First-principles data

With rVV10, we obtain for C4Se6 [P21/c, monoclinic] (pressurized to 4 GPa) (remark: doubtful) an effective mass of electrons of 1.18 m0.
Calculations on TlAsH4 [C2, monoclinic] with HSE06 hybrid DFT yield an effective mass of electrons of 0.58 m0.
Calculations on SrPb2SnTe4 [P4/mmm, tetragonal] (under +1.5% shear between [110] and [001]) with r2SCAN meta-GGA yield an effective mass of electrons of 0.16 m0.
Calculations on BP [P63/mmc] (+1.5% biaxial strain in the (0001) plane, other dimensions held) with HLE17 (remark: doubtful) yield an effective mass of electrons of 0.35 m0. As measured, unstrained BP (zincblende, F-43m) has an electron mass of 0.67 m_e (300 K).
Calculations on Na2TeO4 [Cmcm, orthorhombic] with revTPSS yield an effective mass of electrons of 0.53 m0.
Calculations on Ba2LaTaO6 [R-3, rhombohedral] (-0.5% (11-20) biaxial strain) with r2SCAN meta-GGA (remark: doubtful: the cells may differ in a second way, such as a distortion that only some of them made, so their differences needn't come from the stated change) yield an effective mass of electrons of 0.77 m0.
Calculations on CdZn3SiO6 [R3m, rhombohedral] with r2SCAN meta-GGA yield an effective mass of electrons of 0.21 m0.
With vdW-DF2, we obtain for BAl2N2As [P3m1] an effective mass of electrons of 0.28 m0.
With DFT (PBEsol), we obtain for GaVO4 [Pnc2, orthorhombic] (at the lattice parameters of GaNbO4) (remark: doubtful) an effective mass of electrons of 1.71 m0.
With DFT (PBEsol), we obtain for Rb2SrF2I2 [I4/mmm, tetragonal] (at the lattice parameters of Rb2CaF2I2) an effective mass of electrons of 0.32 m0.
Calculations on Ca3GeO5 [P-43m, cubic] (-1.5% equibiaxial strain in (001), other strain components zero) with r2SCAN meta-GGA yield an effective mass of electrons of 0.43 m0.
Calculations on CaNiO3 [P63mc] with HSE06 hybrid DFT yield an effective mass of electrons of 2.19 m0.
With DFT (PBEsol), we obtain for K2CuAuI6 [I4/mmm, tetragonal] an effective mass of electrons of 0.23 m0.
Calculations on bcc Ar with r²SCAN+D3(BJ) yield an effective mass of electrons of 0.57 m0. Experiment gives Ar (solid, Fm-3m) an electron mass of 0.5 m_e (from Wannier series of Xe impurity, impurity exciton spectra).
With HLE17, we obtain for SrZrTeO6 [P312, trigonal] (pressurized to 3 GPa) an effective mass of electrons of 0.81 m0.
Calculations on Rb2Sn3Te5 [C2/m] with HSE06 hybrid DFT yield an effective mass of electrons of 0.25 m0.